Computed values

PBEsol ΔSCF on r²SCAN+rVV10 geometries run on beta-Ga₂O₃ (010) (clean surface), surface O atom (bonded to 2 Ga, and to Si of the adsorbate; 0.1 Å above the adsorbate-free surface's top heavy atom; O-Ga 1.87 to 2.11 Å, O-adsorbate Si 1.64 Å) beside reacted SiH(NMe2)3 (split into C4H12N2Si (on Ga and O), H (on Ga) and C2H6N (on Ga)), θ = 0.73 nm⁻² (remark: its lab check passed, but had no case like this; the surface is metastable, as it has a lower form; other products may be lower) finished: core-level O 1s binding energy (from the vacuum level of the adsorbate-free surface, calibrated to one measured line) = 537.79 eV, core-level O 1s binding-energy shift (relative to the substrate's own line) = 1.36 eV
rev-vdW-DF2 run on the reaction Si3H8* → SiH3SiHSiH3* + H* on Si-terminated NbSi2(10-12) precovered with 16.3 F per nm², 1.53 nm² cell (remark: this method missed its lab check on clean surfaces' barriers; the layer has a lower arrangement that the search missed; the surface itself rearranges; counts from the reactant's rearranged layer; may include a further rebuilding of the surface) finished: energy of the transition state relative to the gas-phase reactant = 0.58 eV
LAK on r²SCAN geometries run on amorphous oxide of In and Ga in the atomic ratio 1:2, non-defective (remark: such values missed their lab check; a learned potential made the glass) finished: mean size of the quadrupole coupling C_Q of ⁷¹Ga (highest of 8 quenched samples) = 18.9 MHz, scatter (1σ) of the mean size of the quadrupole coupling C_Q of ⁷¹Ga (over 8 quenched samples) = 0.8 MHz
ωB97M-V//r²SCAN+rVV10 run on acetic acid adsorbed on fluorinated α-Al2O3(0001), with 5.1 terminal F and 5.1 bridging F per nm², coverage 0.73 per nm², intact (remark: not checked against measurements; a bond of the surface opens) finished: adsorption energy (negative if bound) = -1.88 eV
r²SCAN run on MoN (space group Pnma, No. 62), C bound to the N vacancy, C neighboring 6 Mo, incl. N vacancy formation, μ_C from CH₄ with H₂ as product, μ_N from pure N (remark: not checked against measurements; the defect's cell may have distorted, which slightly raises its energy) finished: solution energy (without zero-point energy) = 2.31 eV, solution energy (with zero-point energy) = 1.76 eV
rev-vdW-DF2 run on nitrogen transfer to the surface (HCN* → CH* + N*) on Si-terminated TaSi₂(101̄2) with an initial Si adatom density of 7.9 nm⁻², slab area 1.53 × 10⁻¹⁴ cm² per cell finished: C-N distance in the transition state (breaking bond) = 2.17 Å, magnitude of the transition state's imaginary frequency (rigid slab) = 392 cm-1, net Bader charge on the adsorbate in the transition state = -3.20 e, zero-point correction to the forward barrier = -0.06 eV
ωB97X-D3(BJ) run on gas-phase conversion of In(CH₃)(OH)₂ to In(OH)₃ via protonolysis by H₂O with release of CH₄ finished: reaction entropy at 298 K and 1 bar = -24.4 J/(mol K), zero-point contribution to the reaction enthalpy = 2.0 kJ/mol
ωB97X-D3(BJ) run on gaseous Si(CH2CH3)3(CH3) finished: dipole moment = 0.06 D
RPBE on r²SCAN geometries run on Ti (space group P63/mmc), Ni migration by the interstitial mechanism (remark: the same calculation in r2SCAN missed its lab check) finished: energy of the highest saddle above the substitutional guest = 1.40 eV
r²SCAN+rVV10 run on amorphous Si₃N₄ with F and NH surface densities of 4.3 and 4.3 nm⁻², respectively, etch step (*N)2SiF2 + H(g) → (*N)SiHF2 + *N• (H• breaking the Si-N back bond, from the Si side; once the site has reacted with 1 HF), 1.16 nm² cell, site where one silicon atom initially has bonds of 1.58 and 1.58 Å to fluorine and 1.72 and 1.74 Å to nitrogen and loses the 1.74 Å bond (remark: not checked against measurements; one patch of a glass that a learned potential made; one site of one small amorphous model; the surface is metastable, as it has a lower form) finished: adsorption energy before reaction (negative if bound) = -0.11 eV
HSE run on alpha-quartz SiO₂ (space group P3₂21, No. 154), O–Hf complex (Oᵢ–Hf_Si), charge +2, spin 1, about C1 symmetry, nucleus: O with 2 Si at 1.62 Å, 2.78 Å from the atom with the most spin finished: isotropic ¹⁷O hyperfine coupling a = -3.25 MHz, axial ¹⁷O hyperfine coupling b (A∥ = a + 2b) = -1.43 MHz, quadrupole coupling eQVzz/h of ¹⁷O = -5.26 MHz, field-gradient asymmetry η = 0.32, net spin on the atom (in its Voronoi cell) = 0.013 electrons, net s spin on the atom (in its PAW sphere) = 0.001 electrons
r²SCAN on r²SCAN+rVV10 geometries run on Si₀.₅Ge₀.₅(100) with OH and H coadsorbed at the Si and Ge sites, respectively, of every dimer, on alternate sides of the row, C atom (in C4F6; bonded to 2 C and F) of reacted hexafluorobutadiene (inserted into a surface Ge-Si bond), θ = 0.82 nm⁻² (remark: one random arrangement of the alloy; other products may be lower) finished: Bader charge of C (ground state) = 0.77 e
r²SCAN run on amorphous In-Ga-Zn oxide (In:Ga:Zn = 1:1:2), Zn atom (neighbours O at 1.90, 1.95 and 1.96 Å; H at 1.71 Å; nearest metal Ga at 2.85 Å; 1.71 Å from the defect) at interstitial H (charge -1; as H on metal; nearest metals Zn at 1.7 Å, Ga at 1.7 Å, Zn at 2.6 Å, Ga at 3.2 Å and In at 3.3 Å) (remark: not checked against measurements; a learned potential made the glass; usually not the lowest form at this charge; includes a lasting rearrangement of the glass; without the cell's charged background, about 0.2 eV higher per unit of positive charge; with the core hole its sign may differ) finished: initial-state Zn 1s binding-energy shift (relative to its element's mean in the defect-free film) = 0.24 eV, initial-state Zn 1s binding-energy shift (relative to the same atom without the defect) = 0.53 eV
r²SCAN run on GaAs, vacancy–Si complex (V_As–Si_As), charge 0, C1 symmetry, local vibrational mode: the highest of 3 finished: harmonic wavenumber = 411 cm-1, harmonic wavenumber (64-site cell, one k-point) = 411 cm-1, harmonic wavenumber (³⁰Si in place of ²⁸Si at the defect's Si) = 400 cm-1
LAK on r²SCAN geometries run on In₂O₃ (Ia-3) doped with bromine to 4.8×10²⁰ cm⁻³ (1.04% of the oxygen sites), periodic dopants in the neutral charge state, lattice vectors of the r2SCAN-relaxed undoped host, spin-orbit effects omitted (remark: not checked against measurements) finished: shift of the valence band edge on doping (aligned at the host's cores) = -0.014 eV, spectral weight kept by the valence band edge = 97 %, share of the valence band edge on Br = 1.3 %, shift of the conduction band edge on doping (aligned at the host's cores) = 0.000 eV, spectral weight kept by the conduction band edge = 99 %, share of the conduction band edge on Br = 0.4 %
r²SCAN+rVV10 run on clean cobalt (0001) surface, reaction Me* + H* → CH4 (ligand's removal by adsorbed hydrogen; following CH4 → Me* + H*), slab model with a 0.84 nm² lateral cell finished: H-C distance at the transition state (a bond that the reaction forms) = 1.43 Å, H-Co distance at the transition state (a bond that the reaction breaks, shortest of 3) = 1.72 Å, H-Co distance at the transition state (a bond that the reaction breaks, longest of 3) = 3.19 Å, C-Co distance at the transition state (a bond that the reaction breaks, shortest of 3) = 2.39 Å, C-Co distance at the transition state (a bond that the reaction breaks, longest of 3) = 2.45 Å, lower bound on the transition state's imaginary frequency = 985 cm-1
r²SCAN run on Zn2SnO4 (P4122) with Zr on 12.5% of the Sn sites (1.5×10²¹ cm⁻³), periodic array of neutral dopants, at the undoped r2SCAN lattice, no spin-orbit coupling (remark: not checked against measurements) finished: band velocity relative to the undoped band's (corrected for the array's band folding, conduction band, at the level that one electron per dopant would reach) = 1, spectral weight kept by the unfolded band (conduction band, at the level that one electron per dopant would reach) = 94 %, share of the band on Zr (conduction band, at the level that one electron per dopant would reach) = 0.9 %, share of the band on the replaced atom before doping (conduction band, at the level that one electron per dopant would reach) = 2.7 %
transition-state theory on ωB97M-V//r²SCAN+rVV10 run on ZnF₂(110) surface, ligand transfer F* + SiCl3(CH3) → Cl* + SiFCl2(CH3), which hands Cl to a top Zn atom (originally bonded to 5 F), periodic surface cell, 1.65 nm² in area (remark: r2SCAN+rVV10 missed its lab check on barriers) finished: log10 of the rate of crossing the barrier in s⁻¹ (from the gas at 1 Torr, per free site, 150 °C) = 2.0, log10 of the rate of crossing the barrier in s⁻¹ (from the gas at 1 Torr, per free site, 250 °C) = 1.6, log10 of the rate of crossing the barrier in s⁻¹ (from the gas at 1 Torr, per free site, 350 °C) = 1.5, log10 of the rate constant of crossing the barrier in s⁻¹ (from the adsorbed state, 150 °C) = 3.1, log10 of the rate constant of crossing the barrier in s⁻¹ (from the adsorbed state, 250 °C) = 4.7, log10 of the rate constant of crossing the barrier in s⁻¹ (from the adsorbed state, 350 °C) = 5.9
LAK on r²SCAN geometries run on amorphous indium gallium zinc oxide with an atomic ratio of In:Ga:Zn = 2:1:2, O atom (bonded to 2 In and 1 Ga at 1.82 to 2.18 Å), undefected host, quenched structure no. 6 (remark: such values missed their lab check; a learned potential made the glass) finished: quadrupole coupling C_Q of ¹⁷O = 4.29 MHz
optB86b-vdW on r²SCAN geometries run on Ni2Si (space group Pnma), dissolved Nb, rich limits set by the pure elements or spontaneous vacancies, ignoring other compounds (remark: not checked against measurements; the whole cell distorts, so it may depend on the cell's size; this route is in doubt) finished: equilibrium activation energy of diffusion as an interstitial, from its most stable site (Ni-rich) = 4.86 eV, equilibrium activation energy of diffusion as an interstitial, from its most stable site (Si-rich) = 4.90 eV
r²SCAN run on ZrN (space group Fm3̄m, No. 225), (110)[11̄0] shear at a constant hydrostatic pressure of 8 GPa, other stress components relaxed, stress and strain relative to the hydrostatic state (remark: past the first instability in r2SCAN) finished: true shear stress (at 14% shear strain) = 29.2 GPa, true shear stress (at 17.5% shear strain) = 31.3 GPa, true shear stress (at 21% shear strain) = 31.6 GPa, true shear stress (at 24.5% shear strain) = 30.8 GPa
r²SCAN run on BAs (space group F4̄3m, No. 216), compressed along the [110] axis, cell otherwise free to relax finished: strain energy (at 12% compressive strain) = 255.0 meV/atom, strain energy (at 14% compressive strain) = 359.4 meV/atom, strain energy (at 16% compressive strain) = 483.1 meV/atom, strain energy (at 18% compressive strain) = 622.6 meV/atom, strain energy (at 18.5% compressive strain) = 660.6 meV/atom, strain energy (at 20% compressive strain) = 768.1 meV/atom
r²SCAN run on Mg on the W site at the (112)[11̄0] symmetric tilt grain boundary in C11b WSi₂, one impurity atom per 0.82 nm² (remark: not checked against measurements) finished: segregation energy from a substitutional site in bulk WSi2 (negative if bound) (most stable site) = -1.27 eV
PBE0-D3(BJ)/SMD//B3LYP-D4 run on aqueous-phase oxidation of Ga(OH)₂(H₂O)-PH₂ (a model cluster for GaP) with H₂O₂ at the Ga-P bond, stepwise oxidation, etchant concentration 1 mol/L, no extra explicit H2O (remark: this method missed its lab check; B3LYP-D4 and ωB97M-V disagree, so the saddle may be misplaced; the metal has fewer neighbors than in many solids, so may react far more easily than its film; the metal may hold too few waters; ωB97M-V's barriers on metals are below measured ones) finished: Gibbs energy barrier at 25 °C (largest rise from the reactants or any minimum reached first) = 82.6 kJ/mol, log10 of the Eyring rate per bond in s⁻¹ (25 °C, 1 mol/L of etchant) = -1.7